First-principles data

Ge3Si13 (space group P1), electrons; HSE06+SOC; 600 K Seebeck coefficient when doped to 1e+18 carriers per cubic centimeter -589 uV/K; 600 K Seebeck coefficient when doped to 1e+19 carriers per cubic centimeter -391 uV/K; 600 K Seebeck coefficient when doped to 1e+20 carriers per cubic centimeter -202 uV/K; 600 K Seebeck coefficient when doped to 1e+21 carriers per cubic centimeter -70 uV/K
SrTaO₂N (space group #9); r2SCAN (remark: signs depend on the cell's orientation); piezoelectric coefficient e31 1.30 C/m2; piezoelectric coefficient e32 3.15 C/m2; piezoelectric coefficient e33 4.20 C/m2; piezoelectric coefficient e35 -1.59 C/m2